Simulation summary

With r2SCAN, we obtain for La2Mg3Ag4 in Cmce a real permittivity ε′ at 633 nm of -14 and an imaginary dielectric function ε_2(633 nm) of 15.
Calculations on YRu2Si2 in I4/mmm with r2SCAN yield an absorptive part of the interband relative permittivity at 3 eV of 10 and an absorptive part of the interband relative permittivity at 5 eV of 9.4.
Calculations on NiHCl4 in P-1 with r2SCAN+U+rVV10 yield an energy above the convex hull of 78 meV atom⁻¹ and a ρ of 2.60 g/cm3.
With r2SCAN, we obtain for Sr(BF4)F in C2/c an electron DOS mass m_de of 0.67 m₀, an effective density of states for electrons at T = 300 K of 1.4e+19 cm⁻³, an energy distance from the lowest conduction band to the next of 1.74 eV, a hole effective mass of 2.2 m₀, a m*_DOS,h of 14 m₀ and a N_V (300 K) of 1.3e+21 cm⁻³.
With r2SCAN, we obtain for CaB2O4 in Cc a conduction-band effective mass at 6° from [101] of 1.5 m₀, a conduction-band effective mass at 11° from [10−1] of 8.3 m₀ and an effective mass of electrons along the crystallographic b axis of 11 m₀.
With r2SCAN, we obtain for Lu2Zn17 in R-3m a 400–700 nm absorption cross section per volume of a sphere in water in the small-particle limit of 8.7 μm²/μm³ and a 700–1350 nm absorption cross section per volume of a sphere in water in the small-particle limit of 4.1 μm²/μm³.
With r2SCAN, we obtain for Li2CuW2O8 in P-1 an electron DOS mass m_de of 10 m₀, an effective density of states for electrons at T = 300 K of 8.4e+20 cm⁻³, an energy separation to the next conduction band of the same spin of 1.69 eV, a hole effective mass of 3.9 m₀, a m*_DOS,h of 6.2 m₀ and a N_V (300 K) of 3.8e+20 cm⁻³.
Calculations on CrPd5Se in P4/mmm with r2SCAN with spin–orbit coupling yield a magnetocrystalline anisotropy energy per unit volume of 0.86 MJ/m³ and a magnetocrystalline energy of 0.60 meV per magnetic atom.
Calculations on HfPd5 in Cmmm with r2SCAN yield a formation energy from the elements of -0.64 eV/atom.
With r2SCAN, we obtain for CaIr2In9 in P6/mmm an absorptive part of the interband relative permittivity at 3 eV of 16 and an absorptive part of the interband relative permittivity at 5 eV of 6.5.
With r2SCAN+U, we obtain for SrCrSn(PO4)3 in R-3 an average net Bader charge per Sr atom of 1.73 e, an average net Bader charge per Cr atom of 2.02 e, an average net Bader charge per Sn atom of 2.76 e, an average net Bader charge per P atom of 3.90 e and an average net Bader charge per O atom of -1.52 e.
Calculations on AgMn2Cl6 in P-31m with r2SCAN+U yield a product of resistivity and electron mean free path along the least favourable axis of 54.8 ×10⁻¹⁶ Ω m² and a spin polarization of the current of 100 %.
Calculations on BaGa2(P2O7)2 in P-1 with r2SCAN yield a bulk modulus B of 66 GPa.
Calculations on Pt5Cu3 in P1 with r2SCAN yield a product of resistivity and electron mean free path along the least favourable axis of 15.6 ×10⁻¹⁶ Ω m².
With r2SCAN, we obtain for Zr5Ni2Rh in I4/mcm a density of electronic states at ε_F of 1.19 per eV per atom.
Calculations on Ti5PtSb2 in I4/mcm with r2SCAN yield an orbital-resolved DOS at E_F for Ti 3d (eV⁻¹ per Ti atom) of 1.06, an orbital-resolved DOS at E_F for Pt 5d (eV⁻¹ per Pt atom) of 0.19, an orbital-resolved DOS at E_F for Sb 5s (eV⁻¹ per Sb atom) of 0.008 and an orbital-resolved DOS at E_F for Sb 5p (eV⁻¹ per Sb atom) of 0.064.
With r2SCAN, we obtain for Y4ScCu5 in P4/mmm an orbital-resolved DOS at E_F for Y 4d (eV⁻¹ per Y atom) of 0.70, an orbital-resolved DOS at E_F for Sc 3d (eV⁻¹ per Sc atom) of 0.76 and an orbital-resolved DOS at E_F for Cu 3d (eV⁻¹ per Cu atom) of 0.093.
With r2SCAN+U, we obtain for MgFe2AsO4 in C2/c a d ln M/d ln V of 0.08 and an inverse volume compressibility of 123 GPa.
Calculations on Sc2Ga2Al3 in C2/m with r2SCAN yield a density of electronic states at ε_F of 0.45 per eV per atom.
With r2SCAN+U, we obtain for CuCoO3 in R-3 an average net Bader charge per Cu atom of 1.41 e, an average net Bader charge per Co atom of 1.57 e and an average net Bader charge per O atom of -0.99 e.
With r2SCAN+rVV10, we obtain for C19H16O in Cc an average Bader volume per C atom of 10.7 Å³, an average Bader volume per H atom of 6.5 Å³ and an average Bader volume per O atom of 19.2 Å³.
With r2SCAN, we obtain for Ce2BeSiC in P2_1/m a volume per atom of 19.4 Å³ per atom.
With r2SCAN+rVV10, we obtain for Rb3K3Te4S2 in P-62m an EFG V_zz (Rb) of -1.57 ×10²¹ V/m², a quadrupole asymmetry parameter for rubidium of 0.25, a Rb NQCC (absolute value) of 5.07 MHz, a highest nuclear quadrupole resonance frequency of rubidium of 2.56 MHz, an EFG V_zz (K) of -0.40 ×10²¹ V/m² and a quadrupole asymmetry parameter for potassium of 0.34.
Calculations on Y4Rh2Cu in R-3m with r2SCAN yield an absorptive part of the interband relative permittivity at 3 eV of 9.4 and an absorptive part of the interband relative permittivity at 5 eV of 9.0.
Calculations on WSF4 in Pca21 with r2SCAN+U+rVV10 yield an energy above the convex hull of 45 meV atom⁻¹ and a ρ of 4.68 g/cm3.
Calculations on Sr2NiIn2Sn4 in I4/mmm with r2SCAN yield an average net Bader charge per Sr atom of 1.30 e, an average net Bader charge per Ni atom of -0.42 e, an average net Bader charge per In atom of -0.11 e and an average net Bader charge per Sn atom of -0.49 e.
With r2SCAN, we obtain for Ti6PdIn in Pm-3 a shear modulus μ of 55.1 GPa, an elastic modulus (E) of 143 GPa, a Poisson's ratio (μ) of 0.30, a ρ of 6.21 g/cm3, an inverse volume compressibility of 119 GPa and an elastic anisotropy (universal index) of 0.09.
With r2SCAN+rVV10, we obtain for Ca3SnBi4 in Pmn2_1 a D(E_F) with spin-orbit interaction of 0.33 per eV per atom.
With r2SCAN, we obtain for La3YSn2 in Ibam a magnetic moment per atom of 0.60 Bohr magnetons per atom.
Calculations on RbNaB2Cl8 in R-3m with r2SCAN+rVV10 yield an electron effective mass of 0.85 m₀.
Calculations on Ti4Ta2Nb2W in P-1 with r2SCAN yield a C45 of 8.5 GPa, a C46 of 2.2 GPa and a C56 of 10.4 GPa.
Calculations on ZnAuO2 in P-1 with r2SCAN yield a hole eff. mass (7° from [110]) of 0.35 m₀, a hole effective mass at 28° from the normal to the bc plane of 1.3 m₀ and a hole eff. mass (12° from [011]) of 2.5 m₀.